First-principles data

PW91 run on β-tin (No. 141), +1% biaxial strain in the (001) plane (remark: without LO-TO splitting) finished: highest phonon wavenumber at q = 0 (without LO–TO splitting) = 119 cm⁻¹ [observed: Sn (β-Sn, I41/amd): highest zone-centre phonon 126.6 cm⁻¹ (Γ5 mode, zero-pressure value of fit to pressure data, Raman spectroscopy)]
DFT-PBE run on RbAlHf2S5O (No. 38) finished: cell volume per atom = 23 Å3/atom
DFT (LDA) run on TaNbC2 (No. 166), +2.25% biaxial strain in the (0001) plane finished: cell volume per atom = 11 Å3/atom
PET-OMat-S (machine-learned potential) run on Hf3ZrO8 (P-4m2) finished: cell volume per atom = 11 Å3/atom
DFT-PBEsol run on LiLaVAs2 (No. 47), +3.6% biaxial strain in the (100) plane finished: d_max from As to its first coordination shell = 3.229 Å, out-of-plane strain normal to (100) = -2.358 %
PBE+D3(BJ) run on VWN2Se2 (P4/mmm) finished: net spin moment = 0.2 Bohr magnetons per atom
GFN1-xTB (tight binding) run on Mo4SSe7 (No. 8), -0.8% uniaxial strain along [010] (remark: doubtful: it relaxed to a cell whose proportions differ from the given one's by over 8%) finished: harmonic average of the effective mass of holes over crystal directions = 1.257 m₀, strain energy = 0.490 meV atom⁻¹, tension-positive uniaxial stress = -0.978 GPa
DFT-r2SCAN run on Cs2RbFe2F9 (No. 194) finished: maximum spin magnetic moment on a single atom = 4.240 Bohr magnetons